{"compound": "BF3 adsorbed on fluorinated bixbyite In2O3(111), with 3.4 bridging F per nm²", "system": "coverage 0.56 per nm², intact", "method": "r2SCAN+rVV10", "shortest bond from adsorbate F to surface In [Å]": 2.25, "shortest bond from adsorbate B to surface O [Å]": 1.45, "largest change in B-F bond length on adsorption [Å]": 0.135}
{"compound": "a-InGaO (In:Ga = 1:1)", "system": "O atom (neighbours Ga at 1.85 Å (which has 4 O), Ga at 1.89 Å (4 O), In at 2.15 Å (3 O); 3.87 Å from the defect) at an O vacancy holding one H (charge 0; as H on metal; the missing O was bonded to 3 In and 1 Ga; nearest metals Ga at 2.1 Å, In at 2.5 Å, In at 2.7 Å, In at 3.2 Å and In at 3.2 Å)", "method": "DFT (r2SCAN)", "remark": "a learned potential made the glass; this form is never the stable one in HSE06", "net s spin on the atom (in its PAW sphere) [electrons]": 0.006, "net p spin on the atom (in its PAW sphere) [electrons]": 0.048}
{"compound": "HiPr-amd adsorbed on Al-terminated Ni2Al3(10-11)", "system": "HiPr-amd: N,N'-diisopropylacetamidine", "method": "detailed balance with unit sticking on rev-vdW-DF2", "remark": "this method missed its lab check on binding energies", "log10 of the desorption rate constant in s⁻¹ (200 °C)": -3.2, "log10 of the desorption rate constant in s⁻¹ (300 °C)": 1.0, "log10 of the desorption rate constant in s⁻¹ (400 °C)": 3.9}
{"compound": "a-InZnO (In:Zn = 2:1)", "system": "In atom (with a share of the trapped electrons; neighbours O at 2.07, 2.16, 2.26, 2.37 and 2.39 Å; nearest metal In at 2.94 Å; 6.71 Å from the defect) at an O vacancy holding one H (charge -1; as H on metal; the missing O was bonded to 3 In and 1 Zn; nearest metals In at 1.8 Å, In at 2.3 Å, Zn at 2.7 Å, In at 3.7 Å and In at 3.8 Å)", "method": "DFT (r2SCAN)", "remark": "such values missed their lab check, which had only other elements; a learned potential made the glass; it may ionize in a larger cell; metals trap two of the electrons, and in HSE06 such forms are almost never as stable as charge +1", "quadrupole coupling C_Q of ¹¹⁵In [MHz]": 233, "field-gradient asymmetry η": 0.59}
{"compound": "amorphous 1:2:1 indium-gallium-zinc oxide", "system": "interstitial H (charge 0; as H on metal; nearest metals Zn at 1.8 Å, Ga at 2.5 Å, Ga at 2.9 Å, Ga at 3.0 Å and Ga at 3.1 Å)", "method": "hybrid DFT (HSE06)", "remark": "not checked against measurements; a learned potential made the glass", "energy relative to the mean of the two neighbouring charge states (positive if this form is never stable, counting only the hydride at -1) [eV]": 2.22}
{"compound": "surface Mo–N(CH₃)₂ bond scission, Mo(N(CH₃)₂)4* → Mo(N(CH₃)₂)3* + N(CH₃)₂*, on Mo(321) with 7.2 preadsorbed C per nm²", "system": "simulation cell of 1.67 nm² in the surface plane", "method": "harmonic transition-state theory on RPBE//rev-vdW-DF2", "remark": "the surface itself rearranges", "log10 of the backward rate constant in s⁻¹ (300 °C, per site at unit coverages)": -12.7, "log10 of the reaction probability per collision from the gas (300 °C, if the layer doesn't block it)": 0.0}
{"compound": "SiH₃N(C(CH₃)(NCH(CH₃)₂))(CH(CH₃)₂)(a) → SiH₂N(C(CH₃)(NCH(CH₃)₂))(CH(CH₃)₂)(a) + H(a) over NiSi(010) (Ni/Si-terminated, axes b < a < c)", "method": "rev-vdW-DF2", "remark": "this method missed its lab check", "energy of the transition state relative to the gas-phase reactant [eV]": -2.26}
{"compound": "zincblende GaAs", "space_group": "F4̄3m", "system": "vacancy–carbon defect pair (V_As–C_As), total magnetization (μB): 0 for q = +2, 1 for q = +1", "method": "DD-r2SCAN", "remark": "one charge is never the lowest (negative U); other motions may carry the capture; such barriers missed their lab check, and real ones can be far lower", "Marcus capture barrier (electron capture at charge +2) [eV]": 0.13}
{"compound": "Al(CH₃)₃ on the CH₃-modified Al₃Ti(110) slab (aluminum termination, initial CH₃ surface density 8.6 per nm²)", "system": "simulation cell of 1.4 nm² in the surface plane", "method": "optB88-vdW//rev-vdW-DF2", "remark": "the same calculation in rev-vdW-DF2 missed its lab check on clean surfaces; the surface itself rearranges; the layer rearranges into a lower form than its reference; an adsorbed state may be short-lived; it may split as it lands; the layer has a lower arrangement that the search missed; the layer is metastable; it binds differently on the clean surface", "change in adsorption energy from the clean surface (positive if weaker) [eV]": 0.28}
{"compound": "shorted FeCAP made of (111)-oriented Pca21 HfO₂ and Ru(0001) electrodes", "system": "6 cation planes thick, hcp Ru strained to fit the film, abrupt single-domain model, polarization counted from cubic fluorite, with 1/2 O added and 1/2 H added for each outermost cation at its top interface, polarized away from the top interface", "method": "LDA on r2SCAN+rVV10 geometries", "remark": "the same calculation in HSE06 missed its lab check", "electron barrier (interface that the polarization points away from) [eV]": 2.12, "electron barrier (interface that the polarization points toward) [eV]": 1.95, "hole barrier (interface that the polarization points away from) [eV]": 2.14, "hole barrier (interface that the polarization points toward) [eV]": 2.31}
{"compound": "hydroxylated monoclinic HfO2(001), with 7.6 bridging OH per nm², then modified (OH replaced by F: 0.9 per nm²)", "system": "recoil ejection of HfF from the surface, kick along the outward normal to the entire HfF group with the ligands it shares with neighbours, 5 Hf–O and 1 F–Hf surface bonds, Hf 1.75 Å beneath the top atom, cell area 1.06 nm², 0 K", "method": "DFT (r2SCAN)", "mean length of its Hf-O bonds to the surface (before the kick) [Å]": 2.07, "length of its F-Hf bond to the surface (before the kick) [Å]": 2.16, "Hf-F bond length within the group (before the kick) [Å]": 2.10, "total Bader charge of the group (before the kick) [e]": 1.85, "Bader charge of the kicked Hf (before the kick) [e]": 2.60, "mean Bader charge of the Hf bonded to it (before the kick) [e]": 2.65}
{"compound": "amorphous In-Zn oxide (In:Zn = 1:2)", "system": "Zn atom (neighbours O at 1.93, 1.94 and 1.95 Å; H at 1.65 Å; nearest metal In at 2.91 Å; 1.65 Å from the defect) at an O vacancy holding two H (charge +2; as one H on metal and a hydroxyl; the missing O was bonded to 2 In and 1 Zn; nearest metals Zn at 1.9 Å, In at 2.0 Å, In at 2.0 Å, In at 3.2 Å and Zn at 3.9 Å)", "method": "HSE06 ΔSCF on r2SCAN geometries", "remark": "not checked against measurements; a learned potential made the glass; without the cell's charged background, about 0.2 eV higher per unit of positive charge", "core-level Zn 2p binding-energy shift (relative to its element's mean in the defect-free film) [eV]": 0.38}
{"compound": "Cl diffusion into the Si-terminated C54-TiSi₂(111) surface", "system": "axes a < b < c, 1.5 Cl atoms/nm², from its most stable site on the surface to that 2.15 to 4.3 Å deep", "method": "rev-vdW-DF2 + harmonic transition-state theory", "remark": "not checked against measurements; the clean surface is partly reconstructed; the saddle leads to a state with a displaced host atom", "log10 of the rate constant in s⁻¹ (200 °C)": -39.9, "log10 of the rate constant in s⁻¹ (300 °C)": -30.8, "log10 of the rate constant in s⁻¹ (400 °C)": -24.4}
{"compound": "dissociation of adsorbed Si₂H₆ into SiH₃SiH₂* and H* on the Ru/Si-terminated (110) surface of CsCl-type RuSi at a Cl precoverage of 7.2 nm⁻²", "system": "simulation cell of 0.97 nm² in the surface plane", "method": "harmonic transition-state theory on rev-vdW-DF2", "remark": "this method missed its lab check on clean surfaces' barriers; the surface itself rearranges; an adsorbate has partly split; the layer rearranges into a higher form than its reference, and a lower one may exist", "log10 of the backward rate constant in s⁻¹ (300 °C, per site at unit coverages)": 9.3}
{"compound": "gas-phase dissociative ionization e⁻ + WCl5(NHtBu) → WCl5⁺ + NHtBu + 2 e⁻", "method": "PBE0-D3(BJ)//ωB97X-D3(BJ)", "remark": "not checked against measurements", "thermochemical threshold energy at 0 K [eV]": 10.71}
{"compound": "the reaction chd* → cyclo[CH2CHCHCHCHCH]* + H* on Ru(0001) precovered with 1.9 (MeCp) per nm²", "system": "1.59 nm² cell, chd: 1,3-cyclohexadiene", "method": "harmonic transition-state theory on optB88-vdW//rev-vdW-DF2", "remark": "the same calculation in rev-vdW-DF2 missed its lab check on clean surfaces' barriers; any barrier to entering the layer is left out; may be too fast, as any rise to the separated fragments isn't counted", "log10 of the reaction probability per collision from the gas (300 °C, if the layer doesn't block it)": 0.0}